Formula; Case; Functional; Remark; Lower bound on ν_imag of the transition state [cm⁻¹]; Zero-point energy difference between the transition state and the separated reactants [eV]
amorphous SiO2 with 4.1 OH per 100 Å² of surface; reaction OH* + EtOH → OEt* + H2O (EtOH = ethanol), in-plane cell area 1.45 nm²; r2SCAN+rVV10; "one patch of a glass that a learned potential made; the saddle covers only part of the step; the slab has a lower form"; 1015; -0.09